* CH2NH* → CHNH* + H* on Mo(110): optB88-vdW//rev-vdW-DF2 (remark: the same calculation in rev-vdW-DF2 missed its lab check) activation energy (Ea) relative to the adsorbed reactant state 0.41 eV, apparent activation energy relative to the gas-phase reactant -2.16 eV
* CH2OH* → HCHO* + H* on Pt(111): optB88-vdW//rev-vdW-DF2 (remark: the same calculation in rev-vdW-DF2 missed its lab check) activation energy (Ea) relative to the adsorbed reactant state 0.80 eV
* elementary step CH3CH2CH2C* + * → CH3CH2CHC* + H* on NbSi2(10-12) with Si termination: optB88-vdW//rev-vdW-DF2 (remark: the same calculation in rev-vdW-DF2 missed its lab check) activation energy (Ea) relative to the adsorbed reactant state 0.86 eV
* Mo(NH2)Cl5(ad) → Mo(NH)Cl5(ad) + H(ad) on β-Mo2N(001) (Mo/N-terminated): rev-vdW-DF2 (remark: this method missed its lab check) activation energy (Ea) relative to the adsorbed reactant state 1.32 eV
* Ni(CO)3* → Ni(CO)2* + CO* on Si-terminated NiSi2(111): RPBE//rev-vdW-DF2 (remark: the saddle has no imaginary mode on a rigid slab) activation energy (Ea) relative to the adsorbed reactant state 0.24 eV
* elementary step SiBr2Cl* + * → SiBr2* + Cl* on Mo3Si(110) with Si termination: r²SCAN+rVV10//rev-vdW-DF2 (remark: the same calculation in rev-vdW-DF2 missed its lab check) activation energy (Ea) relative to the adsorbed reactant state 0.49 eV
* the reaction Ni(CO)3* → Ni(CO)2* + CO* on Ni/Si-terminated NiSi(111): optB88-vdW//rev-vdW-DF2 (remark: the same calculation in rev-vdW-DF2 missed its lab check) activation energy (Ea) relative to the adsorbed reactant state 0.00 eV
* HCl(ads) → Cl(ads) + H(ads) on δ-Ni2Si(100) (Ni-terminated, cell axes b < a < c): optB88-vdW//rev-vdW-DF2 (remark: the same calculation in rev-vdW-DF2 missed its lab check; the saddle is mainly another motion than the bond's breaking) activation energy (Ea) relative to the adsorbed reactant state 0.07 eV, apparent activation energy relative to the gas-phase reactant -0.42 eV
* CH3NHCH2* → CH3NHCH* + H* on Ru(0001): rev-vdW-DF2 (remark: this method missed its lab check) activation energy (Ea) relative to the adsorbed reactant state 0.34 eV
* CH2OH* dissociation into CHOH* and H* on the Si-terminated C49-TiSi2(021) surface (a < c < b): RPBE//rev-vdW-DF2 activation energy (Ea) relative to the adsorbed reactant state 1.17 eV
* the reaction SiF3I* → SiF3* + I* on Si-terminated IrSi(011) (axes b < a < c): optB88-vdW//rev-vdW-DF2 (remark: the same calculation in rev-vdW-DF2 missed its lab check) activation energy (Ea) relative to the adsorbed reactant state 0.46 eV, apparent activation energy relative to the gas-phase reactant -0.05 eV
* the reaction Ir(CH2CHCH2)(CO)* → Ir(CO)* + CH2CHCH2* on Ir(211): r²SCAN+rVV10//rev-vdW-DF2 (remark: the same calculation in rev-vdW-DF2 missed its lab check) activation energy (Ea) relative to the adsorbed reactant state 0.09 eV
* the reaction CCN* → C2* + N* on Al/Sc-terminated Al3Sc(111): r²SCAN+rVV10//rev-vdW-DF2 (remark: the same calculation in rev-vdW-DF2 missed its lab check; the surface itself rearranges) activation energy (Ea) relative to the adsorbed reactant state 1.00 eV
* the reaction Ta(NH)Cl4* → TaNCl4* + H* on N-terminated ε-TaN(10-11): rev-vdW-DF2 (remark: this method missed its lab check; a bond is so stretched that an adsorbate may be little more than its pieces; the barrier may be far too high, as the path may not begin at the reactant's lowest pose) activation energy (Ea) relative to the adsorbed reactant state 1.91 eV
* CH3OH(a) → CH3(a) + OH(a) at the Si-terminated MoSi2(112) surface, tetragonal polymorph: optB88-vdW//rev-vdW-DF2 (remark: the same calculation in rev-vdW-DF2 missed its lab check) activation energy (Ea) relative to the adsorbed reactant state 0.80 eV, apparent activation energy relative to the gas-phase reactant 0.10 eV
* the reaction Co(CH2CHCH)* → Co* + CH2CHCH* on Si-terminated CoSi2(111): RPBE//rev-vdW-DF2 (remark: the barrier may be too low, as DFT didn't follow the whole path) activation energy (Ea) relative to the adsorbed reactant state 0.63 eV